| Crystal | Symmetry | Method | States at Fermi level with spin-orbit coupling [per eV per atom] |
|---|---|---|---|
| Sr3Co2Sn7 | Cmmm | r²SCAN | 0.54 |